Q: What does TASK on r2SCAN geometries give for ZnSe (F-43m) with N on 3.12% of the Se sites (6.9×10²⁰ cm⁻³) (periodic array of neutral dopants, at the undoped r2SCAN lattice, no spin-orbit coupling) (remark: the same calculation in HSE06 missed its lab check)?
A: The band-filling shift of the absorption edge for as many holes in the rigid bands of the dopant-free host is 0.273 eV, the conductivity effective mass of the undoped host with the same number of holes in the rigid-band model is 0.694 m₀ and the bare plasma frequency ω<sub>p</sub> of the pristine host under rigid-band p-type doping to the same carrier density is 1.17 eV.

Q: What does DFT (r2SCAN) give for B diffusion along the (21-31) twin boundary in hcp Ru (remark: this method missed its lab check)?
A: The barrier to interstitial diffusion of B along [-12-1-3] is 1.00 eV and the migration barrier of the interstitial B (in the plane, perpendicular to [-12-1-3]) is 2.28 eV.